Simulation summary

Y4AsSb3 (space group Cmmm) | PET-MAD-S 1.6 (machine-learned potential) | Voigt–Reuss–Hill shear modulus 39.34 GPa | modulus of elasticity (Hill average) 97.57 GPa | Poisson's ratio from the Hill-averaged bulk and shear moduli 0.240 | longitudinal sound speed in the polycrystalline material 4.453 km/s | transverse sound velocity vt of the polycrystalline aggregate 2.605 km/s | θD from elastic constants 281.6 K
Ca4O5Pb (space group I4/m, tetragonal) | DFT (PBEsol) | Voigt–Reuss–Hill shear modulus 66.92 GPa | modulus of elasticity (Hill average) 167.2 GPa | Poisson's ratio from the Hill-averaged bulk and shear moduli 0.249 | longitudinal sound speed in the polycrystalline material 6.221 km/s | transverse sound velocity vt of the polycrystalline aggregate 3.596 km/s
Al2HfRu (space group F-43m, cubic) | DFT (PBEsol) | Voigt–Reuss–Hill shear modulus 32.52 GPa | modulus of elasticity (Hill average) 91.48 GPa | elastic tensor component C11 165.2 GPa | elastic tensor component C12 161.6 GPa | elastic tensor component C44 99.87 GPa | Poisson's ratio from the Hill-averaged bulk and shear moduli 0.406
In3BiTe4 (space group I4/mmm) | PET-OMat-S (machine-learned potential) | Voigt–Reuss–Hill shear modulus 13.79 GPa | modulus of elasticity (Hill average) 36.35 GPa | elastic tensor component C11 61.75 GPa | elastic tensor component C12 26.74 GPa | elastic tensor component C13 15.13 GPa | elastic tensor component C33 62.08 GPa
Ba3OS4Ti (space group R3m, rhombohedral) | MACE-MPA-0 (machine-learned potential) | Voigt–Reuss–Hill shear modulus 11.48 GPa | modulus of elasticity (Hill average) 31.75 GPa | elastic tensor component C11 69.02 GPa | elastic tensor component C12 47.46 GPa | elastic tensor component C13 30.79 GPa | elastic tensor component C33 56.73 GPa
BGa3In2P6 (space group Pmm2, orthorhombic) | GFN1-xTB (tight binding) | Voigt–Reuss–Hill shear modulus 35.24 GPa | modulus of elasticity (Hill average) 92.45 GPa | Poisson's ratio from the Hill-averaged bulk and shear moduli 0.312 | estimated Vickers hardness (empirical correlation) 5.321 GPa | longitudinal sound speed in the polycrystalline material 5.629 km/s | transverse sound velocity vt of the polycrystalline aggregate 2.944 km/s
MgNa2S4Sn (space group I-4, tetragonal) | PET-OMat-S (machine-learned potential) | Voigt–Reuss–Hill shear modulus 9.17 GPa | modulus of elasticity (Hill average) 24.85 GPa | elastic tensor component C11 51.48 GPa | elastic tensor component C12 24.74 GPa | elastic tensor component C13 27.13 GPa | elastic tensor component C33 25.52 GPa
Al3PtRhRu (space group Amm2, orthorhombic) | PET-OMAD-S (machine-learned potential) | Voigt–Reuss–Hill shear modulus 99.69 GPa | modulus of elasticity (Hill average) 255.9 GPa | Poisson's ratio from the Hill-averaged bulk and shear moduli 0.283 | longitudinal sound speed in the polycrystalline material 5.765 km/s | transverse sound velocity vt of the polycrystalline aggregate 3.169 km/s | θD from elastic constants 443.0 K
CaYCuSi (space group F-43m) | PET-OMat-S (machine-learned potential) | Voigt–Reuss–Hill shear modulus 34.31 GPa | modulus of elasticity (Hill average) 86.06 GPa | elastic tensor component C11 94.60 GPa | elastic tensor component C12 40.26 GPa | elastic tensor component C44 40.10 GPa | Poisson's ratio from the Hill-averaged bulk and shear moduli 0.254
Al2CuRh3 (space group P4/mmm, tetragonal) | MACE-MPA-0 (machine-learned potential) | Voigt–Reuss–Hill shear modulus 96.49 GPa | modulus of elasticity (Hill average) 247.5 GPa | elastic tensor component C11 290.8 GPa | elastic tensor component C12 139.6 GPa | elastic tensor component C13 142.6 GPa | elastic tensor component C33 274.9 GPa
InN3ScY (space group Imm2, orthorhombic) | PET-OMat-S (machine-learned potential) | Voigt–Reuss–Hill shear modulus 94.06 GPa | modulus of elasticity (Hill average) 236.2 GPa | Poisson's ratio from the Hill-averaged bulk and shear moduli 0.256 | longitudinal sound speed in the polycrystalline material 6.841 km/s | transverse sound velocity vt of the polycrystalline aggregate 3.918 km/s | θD from elastic constants 549.3 K
AlCa2Ir2Si (space group P4mm, tetragonal) | PET-MAD-S 1.6 (machine-learned potential) | Voigt–Reuss–Hill shear modulus 46.54 GPa | modulus of elasticity (Hill average) 109.9 GPa | elastic tensor component C11 157.9 GPa | elastic tensor component C12 37.99 GPa | elastic tensor component C13 28.88 GPa | elastic tensor component C33 62.41 GPa